{"formula": "KLaO6Ti2", "sg": "I-42m, #121", "xc": "DFT (PBEsol)", "a [angstrom]": 5.466, "c lattice constant [angstrom]": 7.851, "ρ [g/cm3]": 5.234, "avg. NN distance rNN [angstrom]": 2.079, "shortest O nearest-neighbour distance [angstrom]": 1.955, "maximum first-shell bond length around oxygen [angstrom]": 1.963}
{"formula": "FeI2O6", "sg": "P2_1, #4", "xc": "PBE+U", "a [angstrom]": 5.559, "unit-cell edge length b [angstrom]": 5.413, "c lattice constant [angstrom]": 9.622, "conventional-cell β [deg]": 90.80}
{"formula": "NbS2Se2W", "sg": "P3m1, #156", "xc": "PBE+D3(BJ)", "a [angstrom]": 3.284, "c lattice constant [angstrom]": 12.33, "ρ [g/cm3]": 7.190, "avg. NN distance rNN [angstrom]": 2.477, "shortest Nb nearest-neighbour distance [angstrom]": 2.444, "maximum first-shell bond length around niobium [angstrom]": 2.581}
{"formula": "Bi2GeSb2Te7", "sg": "P3m1, #156", "xc": "rev-vdW-DF2", "a [angstrom]": 4.346, "c lattice constant [angstrom]": 23.84, "ρ [g/cm3]": 6.929, "avg. NN distance rNN [angstrom]": 3.054}
{"formula": "AlBN2", "sg": "R3m", "case": "at 5 GPa", "xc": "DFT (PBEsol)", "a [angstrom]": 2.827, "c lattice constant [angstrom]": 13.94, "ρ [g/cm3]": 3.398, "avg. NN distance rNN [angstrom]": 1.633, "shortest N nearest-neighbour distance [angstrom]": 1.513, "maximum first-shell bond length around nitrogen [angstrom]": 1.869}
{"formula": "BiGeMg10", "sg": "C2, #5", "xc": "DFT (PBE)", "a [angstrom]": 11.00, "unit-cell edge length b [angstrom]": 5.491, "c lattice constant [angstrom]": 9.571, "ρ [g/cm3]": 3.167, "avg. NN distance rNN [angstrom]": 3.089, "conventional-cell β [deg]": 107.9}
{"formula": "AuInS3", "sg": "Cc, #9", "case": "ε_biax = -0.75% in the (001) plane", "xc": "DFT (PBEsol)", "a [angstrom]": 5.836, "unit-cell edge length b [angstrom]": 12.53, "c lattice constant [angstrom]": 6.444, "ρ [g/cm3]": 5.936, "avg. NN distance rNN [angstrom]": 2.398, "shortest S nearest-neighbour distance [angstrom]": 2.345}
{"formula": "BaPb3", "sg": "R-3m, #166", "case": "+1% axial strain in the [0001] direction", "xc": "DFT-LDA", "a [angstrom]": 7.169, "c lattice constant [angstrom]": 25.44, "ρ [g/cm3]": 10.02, "avg. NN distance rNN [angstrom]": 3.336, "shortest Ba nearest-neighbour distance [angstrom]": 3.568, "maximum first-shell bond length around barium [angstrom]": 3.630, "measured": "unstrained BaPb3 (Mg3In type, R-3m): density = 9.62 g/cm³ (single crystal, X-ray density, single-crystal X-ray diffraction); unstrained BaPb3 (hR9, R-3m): a = 7.287, c = 25.77 Å"}
{"formula": "Al8CuRh2Ti", "sg": "Cmmm, #65", "case": "-1.5% axial strain in the [001] direction", "xc": "DFT (PBE)", "a [angstrom]": 5.489, "unit-cell edge length b [angstrom]": 8.865, "c lattice constant [angstrom]": 8.684, "ρ [g/cm3]": 4.190, "avg. NN distance rNN [angstrom]": 2.574, "shortest Rh nearest-neighbour distance [angstrom]": 2.547}
{"formula": "MgMn6Ga3As3", "sg": "P-6m2", "case": "+2.4% biaxial strain in the (0001) plane", "xc": "DFT (PBE)", "a [angstrom]": 5.254, "c lattice constant [angstrom]": 8.218, "ρ [g/cm3]": 6.658, "avg. NN distance rNN [angstrom]": 2.570, "shortest Mn nearest-neighbour distance [angstrom]": 2.535, "maximum first-shell bond length around manganese [angstrom]": 2.701}
{"formula": "As2In4PSb", "sg": "Pm, #6", "xc": "DFT-LDA", "a [angstrom]": 6.082, "unit-cell edge length b [angstrom]": 4.304, "c lattice constant [angstrom]": 8.634, "ρ [g/cm3]": 5.598, "avg. NN distance rNN [angstrom]": 2.599, "conventional-cell β [deg]": 90.03}
{"formula": "Ca2Ge3H2Zn", "sg": "Pm, #6", "xc": "DFT (PBE)", "a [angstrom]": 4.774, "unit-cell edge length b [angstrom]": 4.162, "c lattice constant [angstrom]": 7.196, "ρ [g/cm3]": 4.245, "avg. NN distance rNN [angstrom]": 2.074, "conventional-cell β [deg]": 90.24}
{"formula": "GeHfO8TiZr", "sg": "I-4, #82", "xc": "DFT (PBE)", "a [angstrom]": 4.945, "c lattice constant [angstrom]": 10.57, "ρ [g/cm3]": 6.656, "avg. NN distance rNN [angstrom]": 1.881, "shortest Hf nearest-neighbour distance [angstrom]": 2.113, "maximum first-shell bond length around hafnium [angstrom]": 2.303}
{"formula": "Cu4GaNi15", "sg": "P4/mmm, #123", "xc": "DFT (PBE)", "a [angstrom]": 3.545, "c lattice constant [angstrom]": 17.69}
{"formula": "Al3As2In3PSb3", "sg": "Cm, #8", "case": "under 1 GPa", "xc": "DFT (PBEsol)", "a [angstrom]": 15.89, "unit-cell edge length b [angstrom]": 4.235, "c lattice constant [angstrom]": 10.15, "ρ [g/cm3]": 4.913, "avg. NN distance rNN [angstrom]": 2.550, "shortest Al nearest-neighbour distance [angstrom]": 2.399}
{"formula": "Bi2Pb2Se5", "sg": "P-3m1, #164", "xc": "rev-vdW-DF2", "a [angstrom]": 4.246, "c lattice constant [angstrom]": 16.76, "ρ [g/cm3]": 7.787, "avg. NN distance rNN [angstrom]": 2.980, "shortest Pb nearest-neighbour distance [angstrom]": 3.056, "maximum first-shell bond length around lead [angstrom]": 3.067, "measured": "a = 4.22, c = 16.42 Å (Bi2Pb2Se5 type)"}